DFT results

| Formula | Symmetry | Method | Result |
|---|---|---|---|
| Zr₃Cu₂Au | P4mm, No. 99 | DFT (r2SCAN) | avg. Bader vol. (Zr) 16.9 Å^3; avg. Bader vol. (Cu) 17.7 Å^3; avg. Bader vol. (Au) 22.1 Å^3 |
| LuNi₂SiH | Cmcm, No. 63 | DFT (r2SCAN) | Lu-5d N(EF) per eV per Lu atom 0.34; Lu-4f N(EF) per eV per Lu atom 0.002; Ni-3d N(EF) per eV per Ni atom 0.31; Si-3p N(EF) per eV per Si atom 0.31; H-1s N(EF) per eV per H atom 0.016 |
| SrScP | P4/nmm | r2SCAN+rVV10 | ωp 1.38 eV; rms electron group velocity at EF 2.29 ×10⁵ m/s; ρλ 64.6 ×10⁻¹⁶ Ω m²; lowest Drude plasma frequency 0.66 eV; largest principal plasma frequency 1.63 eV; electrical resistivity times electron mean free path (ρ·λ) for transport along the best axis 47.6 ×10⁻¹⁶ Ω m² |
| Mg₄ZrPt₅ | P4/mmm, No. 123 | DFT (r2SCAN) | ωp 5.17 eV; rms electron group velocity at EF 6.69 ×10⁵ m/s; ρλ 14.2 ×10⁻¹⁶ Ω m²; lowest Drude plasma frequency 4.81 eV; largest principal plasma frequency 5.81 eV; electrical resistivity times electron mean free path (ρ·λ) for transport along the best axis 12.3 ×10⁻¹⁶ Ω m² |
| MgHgS2 | Cm | DFT (r2SCAN) | shear modulus μ 17.1 GPa; modulus of elasticity 46.7 GPa; transverse contraction ratio 0.37; ρ 4.94 g/cm3; bulk modulus (K) 58.5 GPa; universal anisotropy factor AU 0.19 |
| SrHgNiF6 | P-31c | r2SCAN+U | onset of opposite-spin states below the top of the valence band 0.10 eV; opposite-spin conduction band edge above the CBM 0.04 eV |
| MgGaSn₄ | P2₁/c, No. 14 | DFT (r2SCAN) | bare Drude plasma energy 5.90 eV; minimum Drude plasma frequency over polarization directions 4.88 eV; lowest volume plasmon energy Ep 13.30 eV; localised surface plasmon Q factor (−ε1/ε2) for 633 nm light 1.2; solar-weighted absorptance of an optically thick sample 17 %; luminous transmittance T_lum for a 10 nm thin film 12 % |
| ScPO₄·2H₂O | P2₁/c, No. 14 | DFT (r2SCAN) | CBM effective mass 8.90 mₑ |